DFT results

According to DFT-r2SCAN, W segregated at the Σ9 (221)[1-10] symmetric tilt grain boundary in fcc Ir (Ir substitutional site, 2.4 Å off the boundary plane, 1 solute/0.89 nm²) (remark: this method missed its lab check) has an energy change on moving the solute from a substitutional site in bulk Ir to the segregation site of 0.34 eV. At the DFT-r2SCAN level, Si at the Ir(111)/TaN(0001) coincidence interface with N-terminated WC-type TaN (solute on the most compressed Ir site, one per 1.02 nm², 16:13 cell match, 13.9° rotation, TaN strain 2.7% and 2.7%) (remark: not checked against measurements; an idealized interface, with no sites tried inside the TaN) shows an energy change on moving the solute from a substitutional site in bulk Ir to the segregation site of -0.94 eV. According to DFT-PBEsol, Cu at the Ir/SiO2 coincidence phase boundary, (111) plane of Ir against the O-terminated (0001) plane of α-quartz SiO2 (0.83 nm² of interface per solute atom, surface cell ratio 13:4, relative rotation 13.9°, residual SiO2 strain -0.4% / -0.4%) (remark: not checked against measurements; an idealized interface, with no sites tried inside the SiO2; the partner has distorted; may depend strongly on the coverage) has a solute binding energy at the most stable site relative to a substitutional site in bulk Ir, negative if bound of -0.72 eV.